Calculated properties

When monoclinic Hf2TiInC (hafnium titanium indium carbide) (space group P2/m, #10) is calculated with r²SCAN+SOC, the electronic DOS in a window of about ±0.4 eV centered on the Fermi energy is 0.635 states/eV per atom. When B substituting for C (next to 3 Ta and 3 Ti) in TaTi2C3 (space group P-3m1) (1 in 12) is calculated with GGA-PBEsol, the substitution energy E_sub is 0.56 eV.